DFT results

r²SCAN+U with independent particles and r²SCAN+U's gap gives O12W2Y5 (C2/m, no. 12) a high-frequency dielectric constant ε_∞ in the independent-particle approximation of 5.01, a linear absorption coefficient at a wavelength of 589 nm of 0.35 per μm and a theoretical maximum solar cell efficiency for a film 30 nm thick of 4.9 %.
r²SCAN+U with independent particles and r²SCAN+U's gap gives GeO4V (I41md, no. 109) a high-frequency dielectric constant ε_∞ in the independent-particle approximation of 6.39, a linear absorption coefficient at a wavelength of 589 nm of 1.79 per μm and a theoretical maximum solar cell efficiency for a film 50 nm thick of 9.5 %.